{"compound": "BaMg2Ag4(101) surface", "space_group": "I4/mmm", "system": "top layer a half layer of Ba, then Mg", "method": "r2SCAN", "tensile surface stress averaged over directions [N/m]": 0.6}
{"compound": "K3Pt2O4(010) surface", "space_group": "Cmcm", "system": "top layer K, then 2 K", "method": "r2SCAN", "tensile surface stress averaged over directions [N/m]": 0.3}